CmPS₃ (P2₁/m)
functional: r2SCAN+rVV10
volume per atom: 20.3 Å3/atom